r²SCAN+rVV10 predicts that an Au-for-B substitution (site 1 of 2) in hexagonal BN (P-6m2) (doped with 12.5% gold) has a lattice constant a of 2.529 Å, a lattice constant c of 6.909 Å and a mean distance from the doped site to its 3 nearest neighbours of 2.160 Å.